Simulation summary

| Formula | Symmetry | System | Method | Result |
|---|---|---|---|---|
| BaSnV₂O₈ (barium tin vanadium oxide) | C2/m | n-type conduction | r²SCAN + SOC | Seebeck coefficient α for a doping density of 1e+18/cm³ at 600 K -772 uV/K; Seebeck coefficient α for a doping density of 1e+19/cm³ at 600 K -573 uV/K; Seebeck coefficient α for a doping density of 1e+20/cm³ at 600 K -374 uV/K; Seebeck coefficient α for a doping density of 1e+21/cm³ at 600 K -174 uV/K |
| CuGaCr4S8 | F-43m | at 600 K | r2SCAN meta-GGA | cubic anharmonic force as a percentage of the harmonic force at classical thermal displacements 23; Γ_4ph as a percentage of Γ_total for heat-carrying phonons 11; percentage of κ_lat carried by phonon coherences 4 |
| CaB₂C₆ | Fmm2 | T/K = 600 | r2SCAN meta-GGA | phonon frequency below which 50% of the heat is carried for a grain size of 100 nm 597 1/cm; phonon frequency below which 90% of the heat is carried for a grain size of 100 nm 984 1/cm |
| TiF₄ (titanium fluoride) | P1̄ | - | r²SCAN and r²SCAN+rVV10 | ε(0) 5.9 |